According to r2SCAN + transition-state theory with a kT/h prefactor, a Si dangling bond (backed by three C) near the interface of SiO2 on 4H-SiC(11-20) (0.8 Å into the 4H-SiC from interface 2, total charge 0, reaction: Si-H → H in one of that atom's back bonds) (remark: one path at one site in one model; an end point may not be fully relaxed; the same calculation in HSE06 missed its lab check) has a log10 of the ZPE-corrected forward rate constant in s⁻¹ at 125 °C of -29.2 and a log10 of the ZPE-corrected forward rate constant in s⁻¹ at 400 °C of -11.8.

At the RPBE + transition-state theory with a kT/h prefactor level, an N dangling bond (backed by two Si) near the interface of Si3N4 on the polar faces of Al0.25Ga0.75N (5.2 Å into the amorphous Si3N4 from interface 1, the metal face, (0001), of Al0.25Ga0.75N against Si3N4, total charge 0, reaction: N• + H2 → N-H + H) (remark: one path at one site in one model; not checked against measurements) shows a log10 of the ZPE-corrected forward rate constant in s⁻¹ at 125 °C of 7.2, a log10 of the ZPE-corrected forward rate constant in s⁻¹ at 400 °C of 9.8, a zero-point-corrected log10 of the reverse reaction rate in s⁻¹ at 125 °C of 7.0 and a zero-point-corrected log10 of the reverse reaction rate in s⁻¹ at 400 °C of 9.7.

At the r2SCAN + transition-state theory with a kT/h prefactor level, an interfacial O vacancy in the SiO2/Si(001) model 2 (1.4 Å into the amorphous SiO2 from interface 1, total charge 0, reaction: Si-Si + H2O → Si-OH + H-Si) (remark: one path at one site in one model; the reactants have a lower arrangement; not checked against measurements) shows a log10 of the ZPE-corrected forward rate constant in s⁻¹ at 125 °C of -2.8 and a log10 of the ZPE-corrected forward rate constant in s⁻¹ at 400 °C of 3.9.

According to r2SCAN + transition-state theory with a kT/h prefactor, oxygen vacancy (V_O) close to the interface between amorphous La2O3 and amorphous HfO2 (0.5 Å into the amorphous La2O3 from interface 1, total charge +1, reaction: H in the O vacancy → the vacancy + H on a nearby anion) (remark: one path at one site in one model; may include a change elsewhere in the stack; a lower spin state wasn't relaxed; not checked against measurements) has a log10 of the ZPE-corrected forward rate constant in s⁻¹ at 125 °C of -25.4, a log10 of the ZPE-corrected forward rate constant in s⁻¹ at 400 °C of -9.5, a zero-point-corrected log10 of the reverse reaction rate in s⁻¹ at 125 °C of 8.7 and a zero-point-corrected log10 of the reverse reaction rate in s⁻¹ at 400 °C of 10.6.

At the r2SCAN + transition-state theory with a kT/h prefactor level, N vacancy close to the Al0.25Ga0.75N(0001)/Al2O3 interface (4.0 Å into the Al0.25Ga0.75N from interface 1, the Ga face, (0001), of Al0.25Ga0.75N against Al2O3, total charge +2, reaction: H in the N vacancy → the vacancy + H on a nearby anion) (remark: one path at one site in one model; not checked against measurements) shows a log10 of the ZPE-corrected forward rate constant in s⁻¹ at 125 °C of -15.9 and a log10 of the ZPE-corrected forward rate constant in s⁻¹ at 400 °C of -3.9.

According to HSE06 + transition-state theory with a kT/h prefactor, oxygen vacancy (V_O) close to the interface between amorphous HfO2 and amorphous InGaZnO4 (1.1 Å into the amorphous HfO2 from interface 1, total charge +2, reaction: H in the O vacancy + H on a nearby anion → the vacancy + H2) (remark: one path at one site in one model; the H2 is bound to the site; not checked against measurements) has a log10 of the ZPE-corrected forward rate constant in s⁻¹ at 125 °C of 5.2 and a log10 of the ZPE-corrected forward rate constant in s⁻¹ at 400 °C of 8.6.

According to HSE06 + transition-state theory with a kT/h prefactor, a Si dangling bond (backed by two Ge and one Si) near the interface of HfO2/SiO2 on Si0.75Ge0.25(001) strained to Si (0.6 Å into the Si0.75Ge0.25 from interface 4, the lower (001) face of Si0.75Ge0.25 against SiO2, total charge 0, reaction: Si• + H2 → Si-H + H) (remark: one path at one site in one model; the released atom ends up bonded, not free; an end point may not be fully relaxed; more than one step, with one saddle converged; this method missed its lab check) has a log10 of the ZPE-corrected forward rate constant in s⁻¹ at 125 °C of 1.8 and a log10 of the ZPE-corrected forward rate constant in s⁻¹ at 400 °C of 6.6.

According to RPBE + transition-state theory with a kT/h prefactor, V_O near the a-SiO2/a-InGaZnO4 interface, model 2 (1.8 Å into the amorphous SiO2 from interface 1, total charge 0, reaction: Si-Si + H2 → Si-H + H-Si) (remark: one path at one site in one model; not checked against measurements) has a log10 of the ZPE-corrected forward rate constant in s⁻¹ at 125 °C of -8.9, a log10 of the ZPE-corrected forward rate constant in s⁻¹ at 400 °C of 0.3, a zero-point-corrected log10 of the reverse reaction rate in s⁻¹ at 125 °C of -20.1 and a zero-point-corrected log10 of the reverse reaction rate in s⁻¹ at 400 °C of -6.4.

According to RPBE + transition-state theory with a kT/h prefactor, a Si dangling bond (backed by three Si, a centre of the Pb family) near the interface of Si2N2O/Si(001) interface (0.8 Å into the Si from interface 1, total charge 0, reaction: Si-H + H′2 → Si-H′ + HH′) (remark: one path at one site in one model; the same calculation in HSE06 missed its lab check) has a log10 of the ZPE-corrected forward rate constant in s⁻¹ at 125 °C of -15.2, a log10 of the ZPE-corrected forward rate constant in s⁻¹ at 400 °C of -3.5, a zero-point-corrected log10 of the reverse reaction rate in s⁻¹ at 125 °C of -15.8 and a zero-point-corrected log10 of the reverse reaction rate in s⁻¹ at 400 °C of -3.8.

At the HISS + transition-state theory with a kT/h prefactor level, V_O near the interface of orthorhombic Hf0.5Zr0.5O2 with its (100) face on amorphous SiO2 (1.8 Å into the orthorhombic Hf0.5Zr0.5O2 from interface 1, total charge +1, reaction: H in the O vacancy → the vacancy + H on a nearby anion) (remark: one path at one site in one model; not checked against measurements) shows a log10 of the ZPE-corrected forward rate constant in s⁻¹ at 125 °C of -28.1, a log10 of the ZPE-corrected forward rate constant in s⁻¹ at 400 °C of -11.1, a zero-point-corrected log10 of the reverse reaction rate in s⁻¹ at 125 °C of 9.4 and a zero-point-corrected log10 of the reverse reaction rate in s⁻¹ at 400 °C of 11.1.

According to r2SCAN + transition-state theory with a kT/h prefactor, N vacancy close to the GaN(1-100)/SiO2 interface (0.5 Å into the GaN from interface 1, total charge +2, reaction: H in the N vacancy → the vacancy + H on a nearby anion) (remark: one path at one site in one model; not checked against measurements) has a log10 of the ZPE-corrected forward rate constant in s⁻¹ at 125 °C of -15.5, a log10 of the ZPE-corrected forward rate constant in s⁻¹ at 400 °C of -3.7, a zero-point-corrected log10 of the reverse reaction rate in s⁻¹ at 125 °C of -22.0 and a zero-point-corrected log10 of the reverse reaction rate in s⁻¹ at 400 °C of -7.5.

According to r2SCAN+rVV10 + transition-state theory with a kT/h prefactor, Si dangling bond with two Si and one O back bonds near the interface of Si(001) with a HfO2/SiO2 stack (0.5 Å into the Si from interface 4, the lower (001) face of Si against SiO2, total charge 0, reaction: Si-H + H2S → Si-SH + H2) (remark: one path at one site in one model; not checked against measurements) has a log10 of the ZPE-corrected forward rate constant in s⁻¹ at 125 °C of -5.3 and a log10 of the ZPE-corrected forward rate constant in s⁻¹ at 400 °C of 2.4.

According to RPBE + transition-state theory with a kT/h prefactor, a regular Al-O bond near the interface of Al2O3 on cation-terminated In0.5Ga0.5As(001) (1.3 Å into the amorphous Al2O3 from interface 1, the upper cation-terminated (001) face of In0.5Ga0.5As against Al2O3, total charge 0, reaction: among the atoms of Al-O + H2, a step that breaks Ga-O, O-Al, O-Al and H-H and forms Ga-H, In-O and O-H) (remark: one path at one site in one model; a more direct path may be much lower; the start differs between HSE06 and r2SCAN; not checked against measurements) has a log10 of the ZPE-corrected forward rate constant in s⁻¹ at 125 °C of -8.5 and a log10 of the ZPE-corrected forward rate constant in s⁻¹ at 400 °C of 0.5.

According to HSE06 + transition-state theory with a kT/h prefactor, a regular O atom near the interface of amorphous Al2O3 on β-Ga2O3(-201) (3.4 Å into the amorphous Al2O3 from interface 2, total charge +1, reaction: O-H → H on another O, sought towards the channel's middle) (remark: one path at one site in one model; not checked against measurements) has a log10 of the ZPE-corrected forward rate constant in s⁻¹ at 125 °C of 7.6 and a log10 of the ZPE-corrected forward rate constant in s⁻¹ at 400 °C of 10.0.

At the HISS + transition-state theory with a kT/h prefactor level, oxygen vacancy (V_O) close to the interface between amorphous La2O3 and amorphous SiO2 (0.5 Å into the amorphous La2O3 from interface 1, total charge +1, reaction: H in the O vacancy → the vacancy + H on a nearby anion) (remark: one path at one site in one model; may include a change elsewhere in the stack; not checked against measurements) shows a log10 of the ZPE-corrected forward rate constant in s⁻¹ at 125 °C of -4.1, a log10 of the ZPE-corrected forward rate constant in s⁻¹ at 400 °C of 3.1, a zero-point-corrected log10 of the reverse reaction rate in s⁻¹ at 125 °C of 2.2 and a zero-point-corrected log10 of the reverse reaction rate in s⁻¹ at 400 °C of 6.8.

At the HSE06 + transition-state theory with a kT/h prefactor level, non-defect Hf-O bond near the interface of a-SiO2 covered by a-HfO2 (2.1 Å into the amorphous HfO2 from interface 1, total charge 0, reaction: Hf-O + HF → Hf-F + H-O) (remark: one path at one site in one model; not checked against measurements) shows a log10 of the ZPE-corrected forward rate constant in s⁻¹ at 125 °C of -2.1 and a log10 of the ZPE-corrected forward rate constant in s⁻¹ at 400 °C of 4.2.